DFT results

- tetragonal Ba₂CoNbO₆ in I4/mmm, #139: r²SCAN+U single-axis rms displacement u_rms (Ba, 298 K) 0.074 Å, single-axis rms displacement u_rms (Co, 298 K) 0.070 Å, single-axis rms displacement u_rms (Nb, 298 K) 0.060 Å, single-axis rms displacement u_rms (O, 298 K) 0.081 Å
- orthorhombic Ir₂Si in Pnma, #62: r2SCAN single-axis rms displacement u_rms (Ir, 298 K) 0.057 Å, single-axis rms displacement u_rms (Si, 298 K) 0.066 Å